Computed values

We ran r²SCAN on a Hf(In) center in w-indium(III) nitride (charge state +1) and found that its Hf displacement from the ideal lattice site is 0.01 Å.